Computed values

A (10-10) film of Mg3Y3Ir2Au (about 13 Å thick (on the ordered crystal's own axes), with La for the outermost Y) was studied in DFT-PBEsol, where its computed E_gap equals 0.00 eV. Within DFT-HSE06, a (010)-oriented surface of Nb3MoCN2 (space group Immm) (10.9 Å film) is found to have a computed E_gap of 0.00 eV. Within DFT-HSE06, the (001) surface of SrMg6La5 (space group Immm) (8.4 Å film) is found to have a computed E_gap of 0.00 eV. Within WC, LiAlCu6 (space group P4/mmm) is found to have a computed E_gap of 0.00 eV. Within DFT-HSE06, a (100)-oriented surface of ScPd2In7 (space group I4/mmm) (9.0 Å film) is found to have a computed E_gap of 0.00 eV. Within r2SCAN+D3(BJ), In2Ga3P5 (space group Imm2) is found to have a computed E_gap of 1.52 eV. In the lab, Ga0.6In0.4P (alloy, F-43m) shows a band gap of 1.85 eV (approximate; 30-35 nm film made by In ion implantation of GaP(111) and annealing). A sheet of zirconium trisulfide (space group P21/m) (2 layers) was studied in HISS, where its computed E_gap equals 2.40 eV. When bulk ZrS3 (ZrSe3 type, P21/m) is measured, the optical gap is 2.2 eV (optical absorption). Within mBEEF, a (101)-oriented surface of Sc5Pt4Zn (space group P4/mmm) (13.0 Å film) is found to have a computed E_gap of 0.00 eV. Within DFT-PBEsol, a (11-20) film of dicalcium nitride (about 7 Å thick, with Sr for the outermost Ca) is found to have a computed E_gap of 0.00 eV. A (001)-oriented surface of K2MgH4 (space group I4/mmm) (13.4 Å film) was studied in HSE12s, where its computed E_gap equals 3.55 eV. ScRu4Sn6 (space group I-42m) was studied in DFT-r2SCAN, where its computed E_gap equals 0.00 eV. The (110) surface of V5Cr3 (space group P4/mmm) (4.1 Å film) was studied in HSE12s, where its computed E_gap equals 0.00 eV. The (010) surface of SrZnGa2 (space group Cmcm) (10.6 Å film) was studied in BEEF-vdW, where its computed E_gap equals 0.00 eV. The (100) surface of BaRhPdSb2 (space group P4/nmm) (7.0 Å film) was studied in PBEsol+DMFT, where its computed E_gap equals 0.00 eV. The (11-20) surface of MgGa (space group P-6m2) (4.7 Å film) was studied in vdW-DF2, where its computed E_gap equals 0.00 eV. Within DFT-r2SCAN, HfNbPd (space group P4/nmm) is found to have a computed E_gap of 0.00 eV. YZnGa3 (space group I4mm) was studied in DFT-r2SCAN, where its computed E_gap equals 0.00 eV. Within DFT-HSE06, a (110)-oriented surface of Zr3Fe2Cu (space group P4/mmm) (6.6 Å film) is found to have a computed E_gap of 0.00 eV. Within DFT-PBEsol, a (10-10)-oriented surface of MnNiSe2 (space group P-3m1) (12.6 Å film) is found to have a computed E_gap of 0.00 eV. MgCdSSe (space group P4/mmm) was studied in HISS, where its computed E_gap equals 0.91 eV. Within DFT-HSE06, Pb2Si7C (space group Cm) is found to have a computed E_gap of 0.00 eV. Within SG4, a (001)-oriented surface of Pt2Cu13 (space group P-1) (10.9 Å film) is found to have a computed E_gap of 0.00 eV. Within HSEsol, a (001) film of Ca3Mg2In2 (about 10 Å thick (on the ordered crystal's own axes)) is found to have a computed E_gap of 0.00 eV. Within DFT-HSE06, the (110) surface of Pt4Au5 (space group I4/mmm) (6.0 Å film) is found to have a computed E_gap of 0.00 eV. PbBi2Se4 (space group C2/m) was studied in DFT-HSE06, where its computed E_gap equals 1.01 eV. In experiments on PbBi2Se4 (R-3m), the band gap is 0.32 eV. ordered Cs2As0.5P2.5 (space group Cm) was studied in PBE0, where its computed E_gap equals 2.08 eV. ordered K0.25Na0.75H (space group Pm-3m) was studied in DFT (LDA), where its computed E_gap equals 2.62 eV. In5NP3As (space group Cm) was studied in DFT-r2SCAN, where its computed E_gap equals 0.00 eV. ordered Cd0.2Zn0.8Se0.8Te0.2 (space group R3m) was studied in DFT-HSE06, where its computed E_gap equals 0.66 eV. A (110)-oriented surface of RbKNaSb (space group F-43m) (14.4 Å film) was studied in MS2, where its computed E_gap equals 0.59 eV. MgHf2C (space group R-3m) was studied in DFT-HSE06, where its computed E_gap equals 0.00 eV. Within DFT-HSE06, a (101)-oriented surface of MgZr3Co2 (space group P4/mmm) (5.9 Å film) is found to have a computed E_gap of 0.00 eV.